Simulation summary

| Formula | Case | Functional | Effective CN of O | Mean bond length of oxygen atoms [Å] |
|---|---|---|---|---|
| polar orthorhombic (Pca21) Hf0.5Zr0.5O2 with Ge on 6.25% of the cation sites | coherent with the (001) plane of the polar phase at 0% biaxial strain, in its own most stable orientation, one SQS supercell (Hf15Zr15Ge2O64) | r²SCAN+rVV10 | 3.2 | 2.110 |
| polar orthorhombic (Pca21) Hf0.5Zr0.5O2 with Ce on 12.5% of the cation sites | (001) film, equibiaxial strain +2%, one SQS realization, cell contents Hf14Zr14Ce4O64 | r²SCAN+rVV10 | 3.3 | 2.164 |
| Ce-substituted Hf0.5Zr0.5O2 (monoclinic, P21/c) with a Ce cation fraction of 6.25% | coherent with the (001) plane of the polar phase at +3% biaxial strain, in its own most stable orientation, one SQS supercell (Hf15Zr15Ce2O64) | r²SCAN+rVV10 | 3.4 | 2.149 |
| Y-doped polar orthorhombic Hf0.5Zr0.5O2 (Pca2₁) with Y on 6.25% of cation sites and charge-compensating vacancies on 1.56% of O sites | (111) film, equibiaxial strain +2%, one SQS realization, cell contents Hf15Zr15Y2O63 | r²SCAN+rVV10 | 3.3 | 2.150 |